DFT results

Calculations on Si$_{6}$GeC$_{5}$ (space group No. 157) (-2% (0001) biaxial strain) with PBE yield an out-of-plane strain ε$_{⊥}$ for the (0001) orientation of 0.448 %.